Crystal & Space group & System & Functional & Result \\
\hline
lanthanum iridium cobalt oxide LaIrCoO$_6$ & P312, no. 149 & neutral Ir$_{i}$, supercell of 27 atoms & HSE06 & near-Fermi-level density of states (DOS, window half-width ≈ 0.4 eV) 0.005 states/eV per atom; net spin magnetization integrated over the cell 6 μB; maximum local spin moment 0.935 μB \\
Ti2MoSb & P4/mmm & (110) surface, 4.8 Å film & r2SCAN & workfunction 4.38 eV \\
rubidium yttrium thallium sulfide RbY$_2$TlS$_4$ & P$\bar{6}$m2, no. 187 & (11$\bar{2}$0) surface plane, 6.0 Å slab & PBEsol & ionization potential 4.11 eV \\
CrN & I4/m & (100) surface, 11.2 Å film & SOGGA & near-Fermi-level density of states (DOS, window half-width ≈ 0.2 eV) 0.640 states/eV per atom; spin polarization around the Fermi energy -2.40 %; maximum local spin moment 2.019 μB \\